With r2SCAN, we obtain for BP (space group P-6m2) (remark: doubtful: the k-points may have missed a band edge, or a crossing of bands) a hole eff. mass (directional harmonic avg.) of 0.379 m₀.
With PBE, we obtain for Pb2SnTiO6 (space group R3m, #160) a hole eff. mass (directional harmonic avg.) of 0.873 m₀ and a ΔE relative to P4/mmm of -24.28 meV per atom.
With r2SCAN, we obtain for Ag3VO4 (space group C2/c, #15) (ε_biax = -2.25% in the (001) plane, all other strains zero) a hole eff. mass (directional harmonic avg.) of 1.149 m₀, an E_strain of 6.949 meV per atom and a direction-averaged in-plane stress σip (positive for tension) of -3.624 GPa.
Calculations on a freestanding sheet of SnBiSbTe4 (uniaxially strained in-plane by +2%, normal to a shortest lattice vector) with PBEsol yield a hole eff. mass (directional harmonic avg.) of 0.392 m₀.
With PBEsol, we obtain for MgZn2O3 (space group P3m1, #156) (-1% strain applied along the [1-100] axis) a hole eff. mass (directional harmonic avg.) of 0.797 m₀, an E_strain of 0.483 meV per atom and a σ_uniaxial (tensile > 0) of -1.209 GPa.
Calculations on Ga3AlO6 (space group Cm) with PBE+D3 yield a hole eff. mass (directional harmonic avg.) of 4.356 m₀.
With PBEsol, we obtain for ordered Hf0.5Zr0.5CO4 (space group I-4m2, #119) (1.5 GPa) (remark: doubtful: the k-points may have missed a band edge, or a crossing of bands) a hole eff. mass (directional harmonic avg.) of 2.132 m₀.
Calculations on RuO4 (space group C2/c, #15) (6 GPa) with vdW-DF-C09 (remark: doubtful) yield a hole eff. mass (directional harmonic avg.) of 1.445 m₀.
Calculations on GaAlBN3 (space group P3m1, #156) (1.5 GPa) with GLLB-SC yield a hole eff. mass (directional harmonic avg.) of 0.800 m₀.
Calculations on ordered Hf0.5Zr0.25Ti0.25O2 (space group Cm, #8) (4 GPa) with PBEsol yield a hole eff. mass (directional harmonic avg.) of 2.683 m₀.
With WC, we obtain for Ge2CO6 (space group C2) (+1.5% shear strain between [010] and [100]) a hole eff. mass (directional harmonic avg.) of 3.711 m₀.
Calculations on rhombohedral CdTiO3 with PBEsol (remark: doubtful) yield a hole eff. mass (directional harmonic avg.) of 1.388 m₀.
Calculations on ordered Sn0.125Si0.875 (space group P-43m, #215) with PBE (remark: doubtful: the gap is so narrow that the bands may be inverted) yield a hole eff. mass (directional harmonic avg.) of 0.207 m₀.
With rev-vdW-DF2, we obtain for ordered W0.25Mo0.75O3 (space group Pm, #6) (under +1.5% shear between [010] and [100]) a hole eff. mass (directional harmonic avg.) of 1.802 m₀, an E_strain of 0.624 meV per atom and a shear component of the stress tensor of 1.034 GPa.
Calculations on ordered Sc0.5In0.5N (space group P2/m, #10) with PBE yield a hole eff. mass (directional harmonic avg.) of 0.507 m₀.
Calculations on ordered In0.25Ga0.25Al0.5Sb (space group Cm, #8) with r2SCAN yield a hole eff. mass (directional harmonic avg.) of 0.133 m₀.